Within MGGAC, HfTi2PdNi3P4 [Pm] (-2% biaxial strain in the (001) plane) is found to have an average DOS within approximately ±0.4 eV of the Fermi level of 0.314 states/eV per atom.
C₈H₁₂ [#15] (pressure: 2 GPa) was studied in PET-MAD-S 1.6+D3(BJ) (machine-learned potential) (remark: without LO-TO splitting), where its ω_max(Γ) equals 3231 1/cm.
FeCoPt5 [R3m] (+1% uniaxial strain along [0001]) was studied in optPBE-vdW, where its net magnetic moment μ equals 0.87 Bohr magnetons per atom.
Within DD-RSH-CAM, RbMg₄Bi₃ [#123] is found to have a calculated Eg of 1.02 eV.